Simulation summary

[MACE-MPA-0 (machine-learned potential)] Zn5Cd3S8 [Cm]: energy relative to the composition-weighted average of ZnS and CdS in their P63mc forms = 16.43 meV atom⁻¹